r²SCAN gives Nb2Ru3Ge2 (R3m) an E_hull of 0.0 meV/atom, a cohesive energy of 6.11 eV/atom and a density ρ of 9.49 g/cm^3. r²SCAN predicts that recoil-free γ-ray resonance absorption by iridium-193 in Ir3Sn2Ge2 (No. 12) has an average isomer shift relative to Ir metal of -0.32 mm/s.